DFT results

hybrid DFT (HSE06) gives Ga₂AlP₃ [P3m1, #156] (+2% (0001) biaxial strain, out-of-plane dimension fixed) a theoretical band gap of 2.25 eV.
HSE12s predicts that Ti2InN [R-3m] (on the lattice of Hf2InN) has a theoretical band gap of 0.00 eV. When unstrained Ti2InN (Cr2AlC type, P63/mmc) is measured, the band gap is 0 eV (a metal, no gap).
WC gives CoPt₂Ni [P2/m, #10] (+1.2% (001) biaxial strain) a net moment of 0.81 μB per atom.
DFT (r2SCAN) predicts that Mg₃ZnO₄ [Pmmm, #47] (at a pressure of 12 GPa) has a mean lattice thermal conductivity at 300 K of 33.83 W/(m K) and a mean lattice thermal conductivity at 300 K with a single isotope of each element of 35.81 W/(m K).
PET-OMat-S+D3(BJ) (machine-learned potential) gives Mg₃HgSe₂Te₂ [R3m, #160] an elastic constant C44 of 12.42 GPa, a Poisson's ratio (Hill average) of 0.356, a longitudinal speed of sound in a polycrystal of 3.526 km/s, a transverse speed of sound in a polycrystal of 1.668 km/s and an elastic Debye temperature of 180.2 K.
M06-2X predicts that Cu₂CdSnS₂Se₂ [C2, #5] (+1.5% (001) biaxial strain) has a theoretical smallest direct gap of 3.603 eV.
r2SCAN+D3(BJ) predicts that RbKSb₂F₈ [C2, #5] (remark: doubtful: it includes the strain energy of another functional's geometry) has an energy of formation of -2.73 eV per atom.
MACE-MPA-0 (machine-learned potential) gives Ag₂Al₂S₃O [Pc, #7] an energy of formation of -1.07 eV per atom.